rhombohedral NiPdCo2 (R-3m), (11-20) facet, 6.4 Å film by PBEsol -> mean nearest-neighbour (NN) spacing 2.384 Å, slab thickness between the outermost nuclei 5.554 Å, shortest interatomic contact 2.289 Å
Ti2N2O (Cmc21), (110) surface, 15.4 Å film by PBEsol -> mean nearest-neighbour (NN) spacing 1.829 Å, slab thickness between the outermost nuclei 13.52 Å, shortest interatomic contact 1.758 Å
trigonal Ga2InAs2Sb (P3m1), (11-20) facet, 6.4 Å film by r2SCAN -> mean nearest-neighbour (NN) spacing 2.528 Å, slab thickness between the outermost nuclei 5.279 Å, shortest interatomic contact 2.430 Å
orthorhombic IrTiO4 (Cmmm), (010) facet, 9.8 Å film by PBE -> mean nearest-neighbour (NN) spacing 1.940 Å, slab thickness between the outermost nuclei 9.029 Å, shortest interatomic contact 1.825 Å
PtNiGe2 (P21/m), (010) surface, 5.4 Å film by PBEsol -> mean nearest-neighbour (NN) spacing 2.357 Å, slab thickness between the outermost nuclei 3.570 Å, shortest interatomic contact 2.295 Å
CdZnSeTe (R3m), (11-20) surface, 19.7 Å film by PBE -> mean nearest-neighbour (NN) spacing 2.561 Å, slab thickness between the outermost nuclei 17.90 Å, shortest interatomic contact 2.408 Å
rhombohedral BiSbSe3 (R3m), two-dimensional structure, 2 layers by PBE+D3(BJ) -> mean nearest-neighbour (NN) spacing 2.862 Å, vertical distance between the top and bottom atoms 16.43 Å, mean spacing of neighbouring layers 9.478 Å
rock-salt HfC (Fm-3m), (001) surface, 13.8 Å film by PBEsol -> mean nearest-neighbour (NN) spacing 2.258 Å, slab thickness between the outermost nuclei 11.53 Å, shortest interatomic contact 2.202 Å